With r2SCAN, we obtain for TaNb2Ni9 in I4/mmm a magnetization M of 0.00 μB per atom.

Calculations on SiAs2Se4 in P4_2/m, tetragonal with r2SCAN+rVV10 yield a magnetization M of 0.00 μB per atom.

With r2SCAN, we obtain for CsPd15BS2 in P1, triclinic a magnetization M of 0.00 μB per atom.

Calculations on CaPbV2O8 in Pnnm, orthorhombic with r2SCAN+U yield a magnetization M of 0.00 μB per atom.

With r2SCAN+rVV10, we obtain for CdBeSe2 in I-42d, tetragonal a magnetization M of 0.00 μB per atom.

With r2SCAN, we obtain for Mg11Zn4TiS16 in Fmm2, orthorhombic (remark: the magnetic order is undecided) a magnetization M of 0.06 μB per atom.

With HSEsol, we obtain for BaAg16In16Se16S15 in P2, monoclinic a magnetization M of 0.00 μB per atom.

With r2SCAN, we obtain for Li2Ga2TiGeO8 in R3, rhombohedral a magnetization M of 0.00 μB per atom.

With r2SCAN, we obtain for Cu2In2Se3S in C2, monoclinic a magnetization M of 0.00 μB per atom.

Calculations on Sc17Ti4Ta4C21 in P-1 with r2SCAN (remark: the magnetic order is undecided) yield a magnetization M of 0.06 μB per atom.

Calculations on SrCa2SiO5 in I4/mcm with r2SCAN yield a magnetization M of 0.00 μB per atom.

With r2SCAN, we obtain for Nb2Ni8TlBi2 in I4/mmm, tetragonal a magnetization M of 0.00 μB per atom.